We ran r2SCAN+rVV10//rev-vdW-DF2 on CH3CH2OH adsorbed on the Mo(110) surface precovered with 1.7 × 10^14 C6H6/cm² (1.75 nm² cell) (remark: the same calculation in rev-vdW-DF2 missed its lab check on clean surfaces; the clean surface's cell may differ in width) and found that its change in adsorption energy from the clean surface (positive if weaker) is 0.21 eV. We ran optB88-vdW//rev-vdW-DF2 on CHOH* on Cl-precovered Rh(211), 5.6 Cl nm⁻² (1.07 nm² cell) (remark: the same calculation in rev-vdW-DF2 missed its lab check on clean surfaces; an adsorbed state may be short-lived) and found that its change in adsorption energy from the clean surface (positive if weaker) is 0.43 eV.